Relaxed structures from a DFT study of these cases:
- an O vacancy with added NH near the interface of orthorhombic Hf0.5Zr0.5O2(100) on amorphous Al2O3
- an O vacancy near the interface of orthorhombic Hf0.5Zr0.5O2(100) on amorphous Al2O3

They can include metastable forms and reference structures, such as a clean host or a free molecule. Learned potentials proposed many of the starting structures, and made any amorphous part.

A periodic cell (Al54HHf25NO180Zr25, charge +4), relaxed in r2SCAN:
286
Lattice="11.3069 0 0 0.0483 11.343 0 0 0 24.4208" pbc="T T T"
O 7.102 3.979 0.02
O 6.175 1.599 0.068
O 3.623 8.159 0.112
O 7.59 8.635 0.078
O 4.487 10.759 0.087
O 1.389 3.379 0.158
O 4.674 4.486 0.184
O 8.693 6.104 0.192
O 10.082 10.064 0.376
O 8.927 2.147 0.467
O 11.13 6.44 0.455
O 1.794 10.959 0.521
Zr 6.399 11.117 0.954
Zr 1.893 1.614 1.136
Zr 4.14 6.393 1.065
Zr 8.847 4.198 1.171
Zr 11.081 8.359 1.28
Hf 1.077 5.024 1.43
Hf 9.855 0.602 1.543
Hf 5.502 3.026 1.454
Hf 7.541 7.217 1.522
Hf 3.249 9.728 1.458
O 3.77 1.819 1.793
O 8.155 10.923 1.96
O 10.64 4.035 2.057
O 1.539 8.606 2.069
O 5.898 6.188 2.224
O 9.422 7.904 2.423
O 0.387 1.126 2.499
O 7.275 3.407 2.542
O 2.779 5.636 2.52
O 5.075 10.214 2.473
O 6.045 1.215 2.679
O 3.844 7.998 2.732
O 1.607 3.391 2.779
O 8.34 5.661 2.785
O 10.566 10.238 2.841
O 0.341 6.42 3.058
O 7.074 8.533 3.097
O 2.624 10.949 3.105
O 9.362 1.771 3.188
O 4.848 3.944 3.198
Zr 4.321 0.647 3.722
Zr 8.778 9.665 3.716
Zr 11.121 2.886 3.785
Zr 2.089 7.432 3.791
Zr 6.557 5.129 3.867
Hf 7.532 1.845 4.065
Hf 3.046 4.088 4.112
Hf 9.855 6.373 4.073
Hf 5.301 8.665 4.088
Hf 0.786 10.899 4.093
O 3.141 2.029 4.62
O 9.968 4.343 4.643
O 0.919 8.863 4.647
O 7.687 11.124 4.617
O 5.412 6.62 4.686
O 0.112 1.28 5.129
O 2.374 5.828 5.127
O 9.182 8.101 5.096
O 4.651 10.398 5.123
O 6.904 3.536 5.173
O 5.768 1.312 5.353
O 1.27 3.561 5.402
O 8.061 5.843 5.384
O 3.527 8.131 5.388
O 10.327 10.38 5.42
O 8.813 2.035 5.81
O 4.317 4.31 5.826
O 11.096 6.578 5.802
O 6.594 8.863 5.803
O 2.051 11.088 5.83
Zr 1.901 1.794 6.401
Zr 8.712 4.093 6.398
Zr 4.192 6.375 6.407
Zr 10.967 8.644 6.397
Zr 6.473 10.916 6.382
Hf 9.94 0.625 6.718
Hf 5.454 2.885 6.721
Hf 0.931 5.16 6.712
Hf 7.733 7.439 6.714
Hf 3.223 9.709 6.737
O 6.045 6.287 7.243
O 3.744 1.743 7.284
O 10.537 4.024 7.289
O 1.498 8.587 7.304
O 8.282 10.828 7.308
O 0.407 1.123 7.746
O 2.692 5.675 7.725
O 7.215 3.434 7.754
O 9.487 7.967 7.781
O 5.014 10.215 7.801
O 6.109 1.173 8.019
O 1.542 3.408 8.041
O 8.409 5.701 8.013
O 3.863 7.974 8.033
O 10.608 10.214 8.04
O 9.345 1.808 8.464
O 4.854 4.007 8.471
O 0.334 6.31 8.471
O 7.129 8.539 8.484
O 2.643 10.818 8.493
Zr 4.343 0.614 9.023
Zr 11.018 2.934 9.046
Zr 6.594 5.168 8.99
Zr 2.07 7.417 9.006
Zr 8.803 9.738 9.082
Hf 3.034 4.008 9.309
Hf 0.776 10.872 9.282
Hf 7.543 1.914 9.389
Hf 9.843 6.42 9.355
Hf 5.337 8.632 9.397
O 5.353 6.568 9.819
O 3.102 1.986 9.887
O 0.892 8.838 9.943
O 9.953 4.422 9.971
O 7.71 11.226 9.968
O 0.092 1.246 10.309
O 2.392 5.739 10.258
O 6.983 3.647 10.356
O 9.262 8.138 10.473
O 4.695 10.372 10.487
O 7.993 5.972 10.62
O 5.69 1.383 10.699
O 1.243 3.554 10.743
O 3.49 8.09 10.731
O 10.313 10.453 10.668
O 8.842 2.13 11.129
O 6.748 8.928 11.072
O 4.306 4.192 11.181
O 11.116 6.667 11.25
O 2.017 10.974 11.158
Zr 1.815 1.64 11.497
Zr 4.11 6.192 11.487
Zr 11.033 8.75 11.633
Zr 8.578 4.238 11.715
Zr 6.497 10.924 11.693
Hf 9.961 0.767 12.031
Hf 0.888 5.155 11.968
Hf 7.809 7.446 11.982
Hf 3.318 9.672 12.044
Hf 5.309 2.729 12.246
O 5.756 6.928 12.4
O 10.449 4.248 12.617
O 3.379 1.918 12.721
O 8.454 10.816 12.664
O 2.502 6.13 12.785
O 1.448 8.637 12.847
O 0.324 1.679 12.92
O 7.033 3.484 12.979
O 5.143 9.924 13.123
O 6.161 0.974 13.212
O 8.21 5.84 13.213
O 9.455 8.224 13.275
O 10.937 10.408 13.303
O 9.347 2.122 13.834
O 1.379 3.925 13.809
O 2.774 10.62 13.827
Al 10.911 3.061 13.889
Al 5.388 7.487 14.013
O 3.739 8.103 14.032
Al 9.329 9.969 14.021
Al 2.837 2.86 14.123
O 4.387 3.685 14.1
Al 2.08 7.263 14.154
Al 1.179 9.987 14.24
Al 7.843 2.838 14.391
O 0.349 6.401 14.427
N 7.153 7.941 14.631
Al 6.527 0.297 14.805
O 5.75 5.922 14.819
Al 10.219 7.403 14.82
H 7.739 8.745 14.765
Al 4.162 9.955 14.763
Al 7.619 5.922 14.933
O 8.023 10.56 15.202
Al 4.385 4.965 15.259
Al 0.995 4.955 15.414
O 2.742 5.74 15.404
O 1.447 8.485 15.384
O 7.018 1.803 15.509
O 10.815 3.904 15.531
O 8.019 4.227 15.482
O 5.973 8.444 15.463
O 10.155 9.099 15.522
O 2.317 2.273 15.6
O 0.842 11.037 15.689
O 5.166 11.181 15.695
O 9.121 6.52 15.868
O 3.444 9.71 16.388
Al 1.709 0.989 16.496
Al 9.395 4.044 16.62
Al 11.206 9.951 16.696
Al 8.417 10.258 16.941
O 4.466 4.753 17.008
Al 2.3 8.576 16.97
Al 7.413 1.936 17.192
O 9.153 2.34 17.197
Al 6.364 8.063 17.18
O 1.185 5.156 17.263
O 6.8 6.344 17.347
O 8.044 8.603 17.441
Al 4.435 10.88 17.378
Al 2.947 5.559 17.527
O 9.973 10.914 17.502
O 7.431 0.224 17.72
Al 8.74 6.829 17.739
O 2.846 0.479 17.754
O 0.585 1.456 17.774
O 3.131 7.286 17.787
Al 6.007 4.779 17.896
O 0.88 9.157 17.919
O 5.41 9.303 17.897
O 6.539 3.14 17.99
Al 10.217 1.263 18.118
O 9.092 5.022 18.059
O 10.46 7.103 18.324
Al 0.294 5.767 18.668
O 5.133 0.202 18.915
Al 1.747 1.01 19.152
O 3.156 5.274 19.337
Al 6.973 0.016 19.431
Al 0.151 8.287 19.356
O 1.299 6.921 19.567
Al 5.025 9.175 19.595
O 10.179 2.022 19.745
O 5.923 4.914 19.654
O 8.045 6.778 19.709
O 1.724 2.75 19.783
O 10.913 4.653 19.847
Al 3.136 7.168 19.79
O 5.066 7.429 19.835
O 3.265 9.125 19.839
Al 9.107 5.06 19.972
O 0.603 11.155 19.997
O 8.739 0.064 20.135
O 9.916 8.867 20.143
O 6.803 1.559 20.319
O 4.492 2.775 20.287
O 8.155 3.63 20.336
Al 3.083 3.806 20.269
Al 6.373 6.419 20.343
O 6.426 9.965 20.346
O 2.881 0.461 20.442
Al 4.56 1.015 20.385
Al 0.108 3.078 20.407
Al 6.29 3.32 20.405
Al 8.597 1.861 20.645
Al 10.295 10.573 20.65
Al 2.121 10.201 20.74
O 0.901 8.888 20.994
Al 8.952 7.684 21.124
O 9.345 5.948 21.571
O 3.109 7.116 21.818
O 2.534 4.245 21.95
O 5.053 0.269 21.953
O 7.779 8.7 22.011
O 0.211 2.687 22.124
O 6.484 6.234 22.078
Al 6.356 10.275 22.101
O 6.253 3.498 22.237
O 8.734 2.017 22.401
O 0.483 6.328 22.443
Al 0.292 8.098 22.426
O 2.818 10.066 22.419
O 10.355 10.533 22.408
Al 2.156 5.859 22.625
O 5.338 8.868 22.566
Al 3.636 8.525 22.8
Al 1.788 2.934 22.913
O 9.881 7.959 22.873
Al 3.679 0.127 23.079
Al 6.634 7.76 23.107
Al 10.082 5.952 23.288
O 2.728 1.557 23.381
Al 10.181 2.434 23.413
Al 7.299 2.477 23.397
Al 6.045 4.965 23.369
Al 8.878 9.569 23.398
O 7.452 10.842 23.406
O 10.025 4.184 23.771
Al 0.267 10.67 23.824
O 0.81 8.906 23.861
O 11.128 1.083 24.254
O 5.95 6.658 24.329
O 2.394 5.815 24.377

A periodic cell (Al54HHf25NO180Zr25, charge +4), relaxed in r2SCAN:
286
Lattice="11.3069 0 0 0.0483 11.343 0 0 0 24.4208" pbc="T T T"
O 6.199 1.587 0.092
O 7.1 3.978 0.069
O 3.625 8.174 0.13
O 7.512 8.708 0.118
O 4.494 10.748 0.089
O 1.396 3.413 0.169
O 4.679 4.489 0.217
O 8.644 6.134 0.157
O 10.082 10.088 0.369
O 8.947 2.172 0.463
O 11.127 6.456 0.485
O 1.82 10.988 0.516
Zr 6.423 11.089 0.945
Zr 1.908 1.647 1.14
Zr 8.864 4.249 1.148
Zr 4.149 6.386 1.072
Zr 11.094 8.35 1.241
Hf 1.069 5.056 1.43
Hf 9.866 0.62 1.532
Hf 5.533 3.029 1.453
Hf 7.54 7.226 1.505
Hf 3.248 9.734 1.47
O 3.785 1.807 1.808
O 8.172 10.941 1.969
O 10.648 4.028 2.066
O 1.543 8.601 2.067
O 5.919 6.185 2.235
O 9.436 7.916 2.412
O 0.403 1.127 2.491
O 2.79 5.629 2.528
O 5.083 10.206 2.477
O 7.304 3.401 2.559
O 6.064 1.205 2.693
O 3.854 7.991 2.739
O 1.626 3.38 2.776
O 8.364 5.666 2.776
O 10.582 10.25 2.836
O 0.361 6.405 3.079
O 7.091 8.538 3.107
O 2.637 10.937 3.124
O 9.385 1.756 3.202
O 4.872 3.934 3.208
Zr 4.346 0.633 3.711
Zr 8.801 9.661 3.695
Zr 11.139 2.877 3.772
Zr 6.587 5.118 3.849
Zr 2.102 7.421 3.781
Hf 7.551 1.834 4.056
Hf 3.067 4.072 4.095
Hf 9.868 6.371 4.056
Hf 5.319 8.648 4.081
Hf 0.796 10.889 4.081
O 3.169 2.012 4.631
O 0.935 8.856 4.647
O 7.705 11.108 4.628
O 9.999 4.338 4.657
O 5.441 6.607 4.702
O 0.14 1.263 5.131
O 2.402 5.808 5.114
O 9.203 8.09 5.089
O 4.675 10.38 5.13
O 6.929 3.519 5.181
O 5.787 1.294 5.36
O 1.291 3.536 5.391
O 8.072 5.83 5.362
O 3.539 8.115 5.388
O 10.344 10.365 5.418
O 8.841 2.013 5.817
O 4.338 4.278 5.834
O 11.121 6.565 5.796
O 6.61 8.844 5.809
O 2.079 11.068 5.84
Zr 1.94 1.777 6.383
Zr 8.744 4.074 6.373
Zr 4.216 6.348 6.38
Zr 10.996 8.624 6.377
Zr 6.499 10.891 6.367
Hf 9.97 0.604 6.706
Hf 5.482 2.857 6.711
Hf 0.957 5.133 6.681
Hf 7.754 7.415 6.688
Hf 3.245 9.69 6.722
O 3.773 1.712 7.31
O 10.571 3.987 7.315
O 6.063 6.262 7.277
O 1.534 8.575 7.298
O 8.305 10.82 7.315
O 0.446 1.086 7.746
O 2.715 5.64 7.686
O 7.248 3.386 7.754
O 9.508 7.935 7.759
O 5.032 10.186 7.818
O 8.459 5.638 7.943
O 6.133 1.137 8.023
O 1.609 3.365 8.03
O 3.917 7.904 8.024
O 10.632 10.181 8.032
O 0.388 6.277 8.425
O 9.389 1.773 8.484
O 4.89 3.998 8.487
O 7.147 8.524 8.46
O 2.672 10.784 8.519
Zr 6.624 5.127 8.948
Zr 4.372 0.577 9.024
Zr 11.107 2.856 9.014
Zr 2.117 7.358 8.962
Zr 8.811 9.709 9.056
Hf 3.084 3.974 9.325
Hf 9.894 6.377 9.285
Hf 0.802 10.819 9.27
Hf 7.572 1.857 9.37
Hf 5.342 8.628 9.38
O 3.185 1.949 9.944
O 0.912 8.79 9.912
O 5.663 6.642 10.018
O 7.72 11.2 9.983
O 10.193 4.373 10.094
O 2.505 5.715 10.194
O 0.145 1.175 10.32
O 6.971 3.565 10.363
O 8.132 5.762 10.42
O 9.232 8.063 10.406
O 4.662 10.351 10.569
O 5.718 1.351 10.712
O 1.325 3.449 10.711
O 3.499 8.039 10.672
O 10.302 10.393 10.655
O 6.724 8.995 10.997
O 8.885 2.066 11.149
O 11.131 6.619 11.112
O 2.01 10.87 11.231
O 4.346 4.249 11.257
Zr 1.888 1.533 11.52
Zr 11.048 8.665 11.539
Zr 8.584 4.132 11.645
Hf 7.488 7.246 11.582
Zr 3.931 6.241 11.673
Zr 6.492 10.919 11.684
Hf 0.638 4.953 11.84
Hf 10.03 0.686 12.032
Hf 3.333 9.532 12.112
Hf 5.317 2.737 12.225
O 5.743 6.962 12.486
O 2.135 5.957 12.671
O 8.402 10.874 12.695
O 3.403 1.935 12.771
O 10.335 4.131 12.772
O 1.345 8.586 12.841
O 0.376 1.607 12.915
O 7.105 3.341 12.991
O 8.07 5.799 13.006
O 6.013 0.883 13.236
N 8.643 8.385 13.224
O 9.778 7.701 13.275
O 5.195 9.655 13.288
O 10.813 10.311 13.322
O 3.598 7.671 13.447
O 1.316 3.85 13.848
O 9.444 1.899 13.933
O 2.822 10.441 13.897
Al 10.957 2.927 13.991
Al 5.286 7.755 13.973
O 4.409 3.766 14.101
Al 1.962 7.105 14.094
Al 9.158 10.044 14.127
Al 2.857 2.902 14.156
Al 1.136 9.916 14.235
Al 7.96 2.704 14.373
Al 7.617 5.699 14.719
O 0.268 6.332 14.687
Al 6.412 0.322 14.849
O 5.856 6.085 14.835
Al 4.186 10.004 15.011
Al 10.241 7.376 15.102
Al 4.433 5.084 15.223
O 2.737 5.734 15.28
O 1.551 8.421 15.33
O 7.854 10.552 15.265
O 8.16 4.15 15.388
O 7.027 1.799 15.498
Al 1.009 4.858 15.452
O 5.19 8.499 15.533
O 10.138 9.111 15.508
O 2.281 2.256 15.6
O 10.835 3.793 15.657
O 8.721 6.728 15.724
O 0.799 11.046 15.65
O 5.082 11.324 15.824
H 7.847 8.345 16.4
Al 1.648 1.001 16.539
O 3.236 9.956 16.543
Al 9.38 3.943 16.703
Al 11.093 10.069 16.691
O 4.412 4.82 16.976
Al 2.24 8.636 16.956
Al 8.227 10.381 16.997
Al 7.316 1.988 17.203
Al 5.245 7.842 17.19
O 9.059 2.311 17.343
O 1.238 5.208 17.262
O 8.027 8.643 17.312
O 6.476 6.519 17.517
O 3.43 7.375 17.489
O 9.82 10.945 17.474
Al 4.343 11.02 17.517
Al 2.956 5.635 17.571
O 7.24 0.296 17.757
O 0.451 1.387 17.799
Al 8.474 6.855 17.828
O 0.789 9.212 17.848
O 2.812 0.697 17.85
O 6.429 3.222 17.886
O 5.332 9.415 17.946
Al 5.905 4.837 17.953
O 8.945 5.085 17.985
O 10.362 7.152 18.224
Al 10.093 1.206 18.324
Al 0.264 5.879 18.585
O 5.042 0.228 19.08
Al 1.653 1.119 19.193
O 1.367 7.078 19.299
Al 0.082 8.363 19.306
O 3.175 5.418 19.37
Al 6.909 0.136 19.491
O 1.707 2.894 19.741
O 5.855 4.947 19.709
O 7.999 6.835 19.699
Al 5.028 9.327 19.658
O 10.223 2.195 19.82
O 10.886 4.799 19.782
O 5.011 7.536 19.849
O 8.838 0.241 19.923
O 3.233 9.201 19.856
Al 9.068 5.14 19.991
Al 3.113 7.277 19.976
O 0.533 11.179 19.983
O 9.844 8.92 20.114
O 4.465 2.839 20.337
O 8.116 3.731 20.322
Al 3.088 3.906 20.276
Al 6.313 6.482 20.342
O 6.831 1.649 20.368
Al 0.127 3.262 20.438
O 6.507 10.029 20.374
O 2.748 0.561 20.523
Al 4.426 1.09 20.481
Al 6.279 3.388 20.517
Al 8.618 2.025 20.647
Al 10.249 10.614 20.656
Al 2.049 10.251 20.757
O 0.859 8.886 20.956
Al 8.935 7.729 21.172
O 9.315 6.01 21.568
O 3.057 7.18 21.848
O 5.004 0.29 21.972
O 2.545 4.315 21.957
O 0.246 2.792 22.133
O 6.416 6.269 22.072
O 7.752 8.713 22.054
Al 6.341 10.314 22.126
O 6.248 3.513 22.31
O 8.757 2.066 22.401
O 0.477 6.357 22.413
Al 0.283 8.119 22.422
O 2.775 10.108 22.423
O 10.308 10.572 22.399
O 5.3 8.902 22.535
Al 2.127 5.9 22.678
Al 3.604 8.588 22.846
Al 1.819 2.991 22.932
O 9.879 7.999 22.888
Al 3.646 0.145 23.127
Al 6.591 7.788 23.117
Al 10.066 6 23.292
O 2.753 1.612 23.4
Al 7.329 2.483 23.433
Al 10.203 2.476 23.411
Al 6.05 4.981 23.405
Al 8.85 9.597 23.417
O 7.457 10.893 23.387
O 10.03 4.228 23.771
O 0.826 8.941 23.838
Al 0.262 10.691 23.817
O 11.148 1.108 24.232
O 5.935 6.681 24.337
O 2.4 5.848 24.398

A periodic cell (Al54HHf25NO180Zr25, charge +2), relaxed in r2SCAN:
286
Lattice="11.3069 0 0 0.0483 11.343 0 0 0 24.4208" pbc="T T T"
O 7.098 3.95 0.049
O 6.186 1.577 0.079
O 3.613 8.176 0.106
O 7.517 8.692 0.106
O 4.475 10.769 0.078
O 1.387 3.391 0.161
O 4.684 4.474 0.21
O 8.614 6.113 0.153
O 10.069 10.077 0.37
O 8.946 2.162 0.47
O 11.118 6.442 0.51
O 1.791 10.973 0.524
Zr 6.412 11.076 0.908
Zr 4.13 6.377 1.036
Zr 1.899 1.627 1.125
Zr 8.853 4.249 1.134
Zr 11.086 8.317 1.214
Hf 5.526 3.028 1.44
Hf 1.066 5.055 1.4
Hf 3.235 9.726 1.441
Hf 9.856 0.612 1.526
Hf 7.531 7.21 1.488
O 3.775 1.81 1.798
O 8.153 10.936 1.959
O 10.639 4.027 2.057
O 1.526 8.597 2.064
O 5.903 6.183 2.229
O 9.426 7.918 2.416
O 0.392 1.134 2.486
O 2.777 5.636 2.521
O 5.071 10.204 2.457
O 7.29 3.409 2.553
O 6.054 1.206 2.688
O 3.839 7.997 2.735
O 1.617 3.387 2.772
O 8.35 5.668 2.783
O 10.56 10.266 2.847
O 0.354 6.401 3.097
O 7.077 8.534 3.104
O 2.624 10.941 3.109
O 9.371 1.759 3.198
O 4.857 3.934 3.204
Zr 4.329 0.643 3.692
Zr 8.779 9.665 3.68
Zr 11.124 2.892 3.756
Zr 6.566 5.133 3.842
Zr 2.087 7.429 3.772
Hf 7.536 1.848 4.044
Hf 9.854 6.388 4.049
Hf 3.051 4.087 4.086
Hf 5.304 8.657 4.068
Hf 0.784 10.9 4.071
O 3.154 2.025 4.618
O 9.974 4.351 4.641
O 7.697 11.12 4.622
O 5.42 6.617 4.707
O 0.928 8.866 4.654
O 0.127 1.278 5.118
O 2.389 5.826 5.126
O 9.191 8.109 5.097
O 4.663 10.392 5.112
O 6.915 3.536 5.176
O 5.774 1.311 5.354
O 1.279 3.559 5.388
O 8.052 5.853 5.372
O 3.53 8.128 5.399
O 10.342 10.378 5.425
O 8.823 2.033 5.81
O 4.325 4.304 5.832
O 11.098 6.58 5.808
O 6.597 8.859 5.808
O 2.069 11.088 5.826
Zr 1.916 1.795 6.374
Zr 8.734 4.097 6.364
Zr 4.203 6.368 6.392
Zr 10.979 8.643 6.382
Zr 6.491 10.909 6.357
Hf 9.955 0.623 6.698
Hf 5.472 2.882 6.702
Hf 0.946 5.158 6.685
Hf 7.747 7.443 6.701
Hf 3.229 9.711 6.716
O 3.755 1.756 7.284
O 10.56 4.005 7.275
O 6.047 6.306 7.296
O 1.514 8.595 7.312
O 8.294 10.83 7.308
O 0.424 1.113 7.73
O 2.704 5.662 7.717
O 7.235 3.426 7.753
O 9.499 7.964 7.783
O 5.016 10.215 7.788
O 6.118 1.174 8.017
O 1.571 3.397 8.031
O 8.449 5.68 7.958
O 10.617 10.209 8.043
O 3.885 7.94 8.058
O 0.37 6.304 8.441
O 9.366 1.793 8.457
O 4.878 4.038 8.48
O 7.14 8.555 8.476
O 2.65 10.824 8.488
Zr 4.351 0.617 9.008
Zr 11.05 2.906 9.015
Zr 6.64 5.151 8.956
Zr 2.073 7.415 8.999
Zr 8.806 9.743 9.079
Hf 3.055 4.013 9.293
Hf 9.88 6.415 9.323
Hf 0.789 10.857 9.278
Hf 7.564 1.895 9.373
Hf 5.33 8.684 9.38
O 3.15 2.004 9.896
O 10.046 4.403 9.966
O 5.609 6.648 10.028
O 0.911 8.834 9.953
O 7.713 11.234 9.961
O 2.47 5.746 10.247
O 0.135 1.237 10.297
O 6.978 3.614 10.365
O 8.092 5.856 10.473
O 9.233 8.104 10.475
O 4.663 10.4 10.465
O 5.707 1.389 10.709
O 1.291 3.554 10.74
O 3.52 8.089 10.729
O 10.314 10.43 10.67
O 6.701 9.013 11.021
O 8.906 2.139 11.099
O 4.353 4.243 11.211
O 11.192 6.635 11.15
O 2.024 10.975 11.168
Zr 1.86 1.634 11.497
Zr 4.097 6.225 11.524
Zr 11.016 8.706 11.632
Zr 8.63 4.198 11.653
Hf 7.521 7.33 11.705
Zr 6.471 10.968 11.715
Hf 9.999 0.755 12.022
Hf 0.882 5.121 11.956
Hf 3.304 9.673 12.079
Hf 5.36 2.748 12.237
O 5.673 7.056 12.59
O 3.415 1.951 12.722
O 10.457 4.228 12.665
O 8.403 11.026 12.654
O 2.466 6.134 12.786
O 0.386 1.646 12.918
O 1.414 8.623 12.858
O 7.123 3.408 12.977
O 8.055 5.801 13.041
O 5.088 9.973 13.094
O 6.086 1.003 13.247
O 9.855 7.733 13.304
O 10.82 10.339 13.305
N 8.546 8.42 13.386
O 9.446 2.01 13.848
O 1.413 3.906 13.796
Al 10.972 3.013 13.911
O 2.75 10.567 13.863
Al 2.888 2.87 14.137
O 4.445 3.705 14.127
O 3.668 8.076 14.104
Al 9.146 10.099 14.055
Al 2.047 7.222 14.205
Al 5.314 7.489 14.227
H 8.124 8.042 14.244
Al 1.122 9.979 14.239
Al 7.93 2.698 14.355
O 0.394 6.316 14.593
Al 7.716 5.665 14.775
Al 4.19 9.885 14.837
Al 6.418 0.334 14.853
O 5.893 5.925 14.901
Al 10.361 7.416 15.037
O 7.925 10.658 15.232
Al 4.459 4.954 15.317
O 8.208 4.11 15.391
O 2.803 5.707 15.401
O 1.33 8.471 15.41
O 5.874 8.61 15.38
O 6.996 1.828 15.509
Al 1.066 4.859 15.46
O 10.071 9.153 15.544
O 2.292 2.313 15.607
O 10.883 3.808 15.577
O 8.892 6.66 15.715
O 0.788 11.074 15.664
O 5.052 11.258 15.724
O 3.345 9.755 16.417
Al 1.658 1.019 16.501
Al 9.454 3.934 16.672
Al 11.149 10.004 16.695
Al 8.361 10.28 16.933
Al 6.294 8.163 17.035
Al 2.236 8.603 16.997
O 4.46 4.782 17.055
Al 7.38 1.95 17.201
O 9.133 2.287 17.262
O 1.202 5.145 17.278
O 6.712 6.442 17.433
O 7.979 8.641 17.423
Al 4.365 10.915 17.408
O 9.915 10.919 17.519
Al 2.945 5.589 17.568
O 7.365 0.242 17.713
Al 8.614 6.868 17.741
O 2.791 0.535 17.766
O 0.52 1.468 17.777
O 3.103 7.316 17.768
O 6.548 3.233 17.878
Al 5.997 4.846 17.943
O 0.83 9.221 17.921
O 5.361 9.35 17.89
O 9.094 5.065 17.975
Al 10.173 1.214 18.234
O 10.414 7.169 18.181
Al 0.228 5.82 18.61
O 5.09 0.261 18.916
Al 1.698 1.06 19.159
Al 0.097 8.32 19.337
Al 6.927 0.056 19.422
O 3.14 5.326 19.367
O 1.235 6.96 19.509
Al 5.01 9.187 19.584
O 5.895 4.924 19.693
O 8.036 6.775 19.706
O 10.195 2.089 19.792
O 1.708 2.81 19.77
O 10.873 4.713 19.812
Al 3.081 7.21 19.804
O 3.236 9.165 19.82
O 5.02 7.453 19.868
O 8.763 0.131 20.049
Al 9.069 5.092 20.004
O 0.555 11.194 19.982
O 9.865 8.87 20.138
O 6.797 1.594 20.315
O 4.477 2.806 20.304
O 8.131 3.662 20.315
Al 3.078 3.846 20.281
O 6.419 9.986 20.323
O 2.83 0.504 20.449
Al 4.514 1.046 20.386
Al 0.104 3.164 20.419
Al 6.342 6.448 20.351
Al 6.287 3.353 20.479
Al 8.592 1.927 20.639
Al 2.084 10.227 20.73
Al 10.267 10.579 20.653
O 0.856 8.929 20.979
Al 8.934 7.686 21.16
O 9.318 5.973 21.589
O 3.055 7.159 21.809
O 5.033 0.282 21.936
O 2.533 4.277 21.957
O 7.751 8.703 22.028
O 0.218 2.741 22.128
O 6.448 6.245 22.083
Al 6.345 10.278 22.076
O 6.236 3.497 22.283
O 8.733 2.038 22.4
O 0.472 6.344 22.439
Al 0.286 8.104 22.413
O 2.799 10.097 22.404
O 10.308 10.558 22.405
Al 2.131 5.889 22.64
O 5.308 8.887 22.55
Al 3.605 8.553 22.797
Al 1.794 2.964 22.918
O 9.876 7.982 22.899
Al 3.67 0.143 23.071
Al 6.596 7.773 23.109
Al 10.066 5.989 23.299
O 2.732 1.581 23.38
Al 7.298 2.471 23.401
Al 10.18 2.456 23.409
Al 6.051 4.965 23.394
Al 8.853 9.585 23.395
O 7.44 10.869 23.369
O 10.032 4.21 23.775
O 0.82 8.931 23.836
Al 0.249 10.675 23.812
O 11.135 1.093 24.234
O 5.915 6.677 24.33
O 2.405 5.829 24.373
